First-principles data

Calculations on orthorhombic Cs4NaNp3O12 in Immm, #71 with r2SCAN shifted to the HSE06 gap yield a refractive index at long wavelengths of 1.96, an electronic permittivity of 3.85, a refractive index at 589 nm of 2.01, a birefringence at long wavelengths of 0.028, a birefringence at 589 nm of 0.035 and a Abbe number of 27.
With r2SCAN+U+rVV10 shifted to the HSE06 gap, we obtain for tetragonal manganese tetrafluoride in P42/mnm, #136 a refractive index at long wavelengths of 1.74, an electronic permittivity of 3.02, a refractive index at 589 nm of 1.78, a birefringence at long wavelengths of 0.140, a birefringence at 589 nm of 0.150 and a Abbe number of 26.
With r2SCAN shifted to the HSE06 gap, we obtain for PrLuO3 perovskite a refractive index at long wavelengths of 2.01, an electronic permittivity of 4.03, a refractive index at 589 nm of 2.04, a birefringence at long wavelengths of 0.058, a birefringence at 589 nm of 0.063 and a Abbe number of 43.
With r2SCAN+rVV10 shifted to the HSE06 gap, we obtain for RbKAg2Br4 in I222 a refractive index at long wavelengths of 1.88, an electronic permittivity of 3.54, a refractive index at 589 nm of 1.95, a birefringence at long wavelengths of 0.114, a birefringence at 589 nm of 0.126 and a Abbe number of 16.
Calculations on cubic potassium hexachlorotellurate in Fm-3m, #225 with r2SCAN+rVV10 shifted to the HSE06 gap yield a refractive index at long wavelengths of 2.00, an electronic permittivity of 4.01, a refractive index at 589 nm of 2.11, a Abbe number of 11, an onset of direct absorption at 1 per μm of 3.42 eV and a calculated onset above band gap of 0.31 eV.
Calculations on monoclinic Li6MnFe2O6 in C2/m, #12 with r2SCAN+U shifted to the HSE06 gap yield a refractive index at long wavelengths of 1.87, an electronic permittivity of 3.48, a refractive index at 589 nm of 1.91, a birefringence at long wavelengths of 0.022, a birefringence at 589 nm of 0.024 and a Abbe number of 30.
With r2SCAN shifted to the HSE06 gap with spin–orbit coupling, we obtain for TlBeCl3 in C2/m a refractive index at long wavelengths of 1.90, an electronic permittivity of 3.63, a refractive index at 589 nm of 1.95, a birefringence at long wavelengths of 0.028, a birefringence at 589 nm of 0.030 and a Abbe number of 29.
With r2SCAN shifted to the HSE06 gap with spin–orbit coupling, we obtain for tetragonal BiOCl in P4/nmm a refractive index at long wavelengths of 2.40, an electronic permittivity of 5.76, a refractive index at 589 nm of 2.51, a birefringence at long wavelengths of 0.199, a birefringence at 589 nm of 0.228 and a Abbe number of 17. Experiment gives BiOCl (P4/nmm) a refractive index of 2.15 (at 589 nm, 298 K) and a size of the birefringence of 0.03 (bismoclite, at 589 nm).